At the transition-state theory on rev-vdW-DF2//r²SCAN+rVV10 level, dimethylbis(methylcyclopentadienyl)hafnium adsorbed on a full inhibitor layer of bis(dimethylamino)dimethylsilane (bound by SiMe2(NMe2)2 + H* → SiC4H12N* + C2H7N; 1.7 per nm²) on amorphous HfO2 surface bearing 6.7 OH groups per nm² (slab cell with a surface area of 1.19 nm²) (remark: not checked against measurements; crowded by its periodic images; one patch of a glass that a learned potential made; with estimated vibrations) shows a base-10 logarithm of the rate constant for desorption of the intact molecule in s⁻¹ at 150 °C of 12.6.
At the transition-state theory on optB88-vdW//r²SCAN+rVV10 level, (dimethylamino)trimethylsilane adsorbed on (101) face of α-cristobalite (SiO2) bearing 4.9 OCH3 groups per square nanometer (slab cell with a surface area of 1.63 nm²) (remark: not checked against measurements; a lower, reacted state exists) shows a base-10 logarithm of the rate constant for desorption of the intact molecule in s⁻¹ at 150 °C of 11.3 and a base-10 logarithm of the rate constant for desorption of the intact molecule in s⁻¹ at 250 °C of 12.5.
At the transition-state theory on optB88-vdW//r²SCAN+rVV10 level, Mo(CO)6 adsorbed on a full inhibitor layer of acetylacetone (enol) (bound by Hacac → C5H7O2* + ½ H2; 2.7 per nm²) on bare W(110) (1.48 nm² cell) (remark: not checked against measurements; with estimated vibrations) shows a base-10 logarithm of the rate constant for desorption of the intact molecule in s⁻¹ at 150 °C of 11.8 and a base-10 logarithm of the rate constant for desorption of the intact molecule in s⁻¹ at 250 °C of 12.7.
At the transition-state theory on rev-vdW-DF2//r²SCAN+rVV10 level, MoO2Cl2 adsorbed on a full inhibitor layer of ethanethiol (bound by EtSH + OH* → C2H5S* + H2O; 4.5 per nm²) on amorphous Al2O3 surface bearing 7.2 OH groups per nm² (slab cell with a surface area of 1.11 nm²) (remark: not checked against measurements; one patch of a glass that a learned potential made; the slab has a lower form; with estimated vibrations) shows a base-10 logarithm of the rate constant for desorption of the intact molecule in s⁻¹ at 250 °C of 11.7.